Computed values

MoI<sub>4</sub>(g) + 12 SiHCl<sub>3</sub>(g) → MoSi<sub>2</sub>(s) + 6 SiCl<sub>4</sub>(g) + 4 SiCl<sub>3</sub>I(g) + 6 H<sub>2</sub>(g) by CCSD(T) with measured sublimation enthalpies and rev-vdW-DF2's formation energy of the solid => reaction enthalpy at 298 K -3.83 eV
reaction Ru(hfac)2(CO)2(g) + 7/9 (CH3)3CNH2(g) → Ru(s) + 4 CF3CHO(g) + 13/9 CH3CCH(g) + 7/9 HCN(g) + 2 CO(g), hfac: hexafluoroacetylacetonate by ωB97M(2) with measured sublimation enthalpies (remark: the same calculation in ωB97M-V missed its lab check) => reaction enthalpy at 298 K 7.67 eV
reaction Ru(C6H6)(chd)(g) + AlH(CH3)2(g) → RuAl(s) + 2 C6H6(g) + 1/2 H2(g) + 2 CH4(g), chd: 1,3-cyclohexadiene by CCSD(T) with measured sublimation enthalpies and rev-vdW-DF2's formation energy of the solid => reaction enthalpy at 298 K -3.68 eV
tungsten film growth reaction WF<sub>6</sub>(g) + 6 Zn(C<sub>2</sub>H<sub>5</sub>)<sub>2</sub>(g) → W(s) + 6 Zn(C<sub>2</sub>H<sub>5</sub>)F(g) + 6 C<sub>2</sub>H<sub>4</sub>(g) + 3 H<sub>2</sub>(g) by ωB97M(2) with measured sublimation enthalpies (remark: the same calculation in ωB97M-V missed its lab check) => reaction enthalpy at 298 K 4.06 eV
reaction 3 MoO2Br2(g) + 4 SiH4(g) → Mo(s) + 2 MoOBr3(g) + 4 SiO(g) + 8 H2(g) by CCSD(T) with measured sublimation enthalpies => reaction enthalpy at 298 K 4.23 eV
reaction Cu(acac)2(g) + Si2H6(g) → Cu(s) + 2 SiH3OC(CH3)(CHC(CH3)(O))(g), acac: acetylacetonate by ωB97M(2) with measured sublimation enthalpies (remark: the same calculation in ωB97M-V missed its lab check) => reaction enthalpy at 298 K -1.67 eV
reaction Co(CO)3(NO)(g) + 4 SiH3Cl(g) → CoSi2(s) + 2 SiCl2(g) + 3 CO(g) + 6 H2(g) + NO(g) by ωB97M(2) with measured sublimation enthalpies and rev-vdW-DF2's formation energy of the solid (remark: the same calculation in ωB97M-V missed its lab check) => reaction enthalpy at 298 K 5.41 eV
the reaction TiBr4(g) + 2 SiH3Cl(g) → TiSi2(s) + 4 HBr(g) + 2 HCl(g) by CCSD(T) with measured sublimation enthalpies and rev-vdW-DF2's formation energy of the solid => reaction enthalpy at 298 K 3.60 eV
reaction 2 Co(iPr-amd)2(g) + 11 Al(CH3)3(g) + 19/2 H2(g) → Co2Al9(s) + 2 AlH2(iPr-amd)(g) + 6 CH3CHCH2(g) + 4 HCN(g) + 27 CH4(g), iPr-amd: N,N'-diisopropylacetamidinate by ωB97M(2) with measured sublimation enthalpies and rev-vdW-DF2's formation energy of the solid (remark: the same calculation in ωB97M-V missed its lab check) => reaction enthalpy at 298 K -11.73 eV
reaction Cu(P(CH3)3)(acac)(g) + 7 AlH(CH3)2(g) → CuAl2(s) + Al(acac)(CH3)2(g) + 4 Al(CH3)3(g) + P(CH3)3(g) + 7/2 H2(g), acac: acetylacetonate by CCSD(T) with measured sublimation enthalpies and rev-vdW-DF2's formation energy of the solid => reaction enthalpy at 298 K -5.67 eV
reaction Ni(Me-amd)2(g) + Al(C2H5)3(g) → Ni(s) + Al(Me-amd)(C2H5)2(g) + CH3NC(CH3)NCH2(g) + C2H6(g), Me-amd: N,N'-dimethylacetamidinate by CCSD(T) with measured sublimation enthalpies => reaction enthalpy at 298 K -1.66 eV